S hopping along Si¹⁺-Si¹⁺-O at a Si(110)/SiO2 interface, model D (entry 17: Si-Si 2.40 Å, Si-O-Si 128°) by PET-MAD (a learned potential) → E_final − E_initial for the jump 1.91 eV, hopping barrier 3.52 eV